Computed values

pristine amorphous HfO2, reaction Ru(PhEt)(Et-chd) → Ru(PhEt)* + Et-chd (Ru(PhEt)(Et-chd) = (1-ethyl-1,4-cyclohexadiene)(ethylbenzene)ruthenium), 1.19 nm² supercell by r2SCAN+rVV10 (remark: this method missed its lab check on barriers; a lower path may exist; crowded by its periodic images; one patch of a glass that a learned potential made) -> activation barrier (from the adsorbed state) 1.59 eV, transition-state energy (relative to the separated reactants) -0.16 eV
amorphous SiO2 with 4.1 OH/nm², reaction C4H7O2* + H2O → nPrCOOH + OH* at a full inhibitor layer of butanoic acid (bound by nPrCOOH + OH* → C4H7O2* + H2O; 3.4 per nm²), 1.45 nm² supercell by r2SCAN+rVV10 (remark: this method missed its lab check on layers' densities and losses; a higher saddle may lie on the way; one patch of a glass that a learned potential made; the slab has a lower form) -> activation barrier (from the adsorbed state) 0.91 eV, transition-state energy (relative to the separated reactants) 0.35 eV
pristine (100) surface of TiN, reaction [CH3O3S]* + MoCl5 → Cl* + [CH3O3S]MoCl4* at a full inhibitor layer of methanesulfonic acid (bound by MeSO3H → CH3SO3* + ½ H2; 5.6 per nm²), less one molecule per cell,, 1.78 nm² supercell by r2SCAN+rVV10 (remark: not checked against measurements; from a constrained structure, not a true saddle; the adsorbed precursor is ionized, so this holds only at about one per cell) -> activation barrier (from the adsorbed state) 4.13 eV
amorphous Si3N4 with 4.3 NH2 and 4.3 NH per nm², carrying the product of N-H* + CoCp2 → N-Co(C5H5)* + CpH, reaction Co(C5H5)* + H2 → CoH* + CpH, 1.16 nm² supercell by ωB97M-V//r2SCAN+rVV10 (remark: not checked against measurements; a bond of the adsorbed molecule is much longer than in the gas; includes a rearrangement of the surface; its edge-sharing tetrahedra may be unusually reactive; one patch of a glass that a learned potential made; the precursor's own reaction is doubtful; the reference surface relaxed to a lower form; the slab has a lower form) -> activation barrier (from the adsorbed state) 0.96 eV